Simulation summary

- AgAl6 in No. 139: r2SCAN+D4 volume 16 Å³ per atom
- FrIBrCl in No. 160, neutral F(i) center, simulation box of 32 atoms: HSE06 largest shift of a host atom 0.379 Å